Simulation summary

Calculations on orthorhombic perovskite NaMnF3 with r2SCAN+U yield a magnitude of the Mn quadrupole coupling constant of 9.14 MHz and a highest Mn NQR frequency of 2.73 MHz.

With r2SCAN+U, we obtain for Sr3Fe2IrO9 (P-3m1, no. 164) a B0 of 157 GPa.

With DFT (r2SCAN), we obtain for CoIr3 (Pmmm) a second-order elastic constant C44 of 216 GPa, a second-order elastic constant C55 of 121 GPa and a second-order elastic constant C66 of 251 GPa.

Calculations on BaSrSi2 (Pmc21, no. 26) with DFT (r2SCAN) yield a R(450 nm) of 44 %, a R(550 nm) of 32 %, a R(633 nm) of 42 % and a R(650 nm) of 42 %.

Calculations on LaCe2Ge (P21/m, no. 11) with DFT (r2SCAN) yield a calculated bandgap energy of 0.0 eV.

Calculations on Zr6Bi2Te (Amm2, no. 38) with DFT (r2SCAN) yield an interband imaginary permittivity ε″ at 0.5 eV of 54, an interband imaginary permittivity ε″ at 0.75 eV of 40, an interband imaginary permittivity ε″ at 1 eV of 34, an interband imaginary permittivity ε″ at 1.25 eV of 30, an interband imaginary permittivity ε″ at 1.5 eV of 29 and an interband imaginary permittivity ε″ at 2 eV of 25.

Calculations on NiRh4Al5 (P4/mmm, no. 123) with DFT (r2SCAN) yield an electron occupation of the 3d subshell per nickel atom of 8.9, a centre of gravity of the occupied Ni 3d states with respect to the Fermi energy of -2.51 eV, an electron occupation of the 4d subshell per rhodium atom of 8.5, a centre of gravity of the occupied Rh 4d states with respect to the Fermi energy of -3.59 eV, an electron occupation of the 3p subshell per aluminum atom of 2.1 and a centre of gravity of the occupied Al 3p states with respect to the Fermi energy of -4.80 eV.

With r2SCAN shifted to the HSE06 gap, we obtain for BaCa2F7 (C2/m, no. 12) a RI (long-wavelength limit) of 2.20, an electronic dielectric constant of 4.84, a long-wavelength refractive-index anisotropy of 1.324, a Δn(589 nm) of 0.202, a photon energy at which the direct absorption coefficient reaches 1 μm⁻¹ of 1.48 eV and a calculated blueshift of the absorption onset from the bandgap of 0.09 eV.

With r2SCAN+rVV10, we obtain for TlLaP2Se6 (P21/c, no. 14) a calculated bandgap energy of 2.1 eV.

Calculations on Ba4Pd3Cu (Pmm2) with DFT (r2SCAN) yield a nearest-neighbour Pd–Cu distance of 2.65 angstrom, a closest Pd–Pd contact distance of 2.92 angstrom, a nearest-neighbour Ba–Pd distance of 3.20 angstrom and a nearest-neighbour Ba–Cu distance of 3.23 angstrom.

Calculations on BaLa2Zn6 (P6/mmm, no. 191) with DFT (r2SCAN) yield an average net Bader charge per Ba atom of 1.11 e, an average net Bader charge per La atom of 1.37 e and an average net Bader charge per Zn atom of -0.64 e.

Calculations on MnTiN2 (I41/amd, no. 141) with DFT (r2SCAN) yield a DOS at the Fermi level of 0.30 per eV per atom.

With hybrid DFT (HSE06), we obtain for Ba3Fe2TiO9 (P63mc) a calculated smallest direct gap of 1.97 eV.

With r2SCAN+rVV10, we obtain for SnGe2Br6 (P-3m1) a cell volume per atom of 31 Å³ per atom.

Calculations on Ni3PdZn4 (R-3m) with DFT (r2SCAN) yield an average interband ε₂ between 800 and 2500 nm of 20.

Calculations on CaMo6Te8 (R-3, no. 148) with r2SCAN+rVV10 yield a CIELAB lightness L* of 71, an a* of 3, a b* coordinate in CIELAB colour space of -2 and a metric chroma C*ab of 4.